{"formula": "chromium diphosphide", "sg": "P63/mmc, No. 194", "xc": "B3LYP", "theoretical lowest direct bandgap [eV]": 1.301}
{"formula": "CoRh", "sg": "P4/nmm, No. 129", "xc": "HSE06", "remark": "doubtful", "electronic density of states near the Fermi level (within about 0.2 eV) [states/eV per atom]": 0.533}
{"formula": "Tm3PbSi", "sg": "Pm-3m, No. 221", "xc": "r2SCAN", "electronic density of states near the Fermi level (within about 0.2 eV) [states/eV per atom]": 2.873, "spin polarization around the Fermi energy [%]": -95.13, "max. atomic spin moment m_s [μB]": 1.573}
{"formula": "Rh4NiAl5", "sg": "P4/mmm, No. 123", "xc": "vdW-DF-C09", "average volume per atom [Å³/atom]": 13}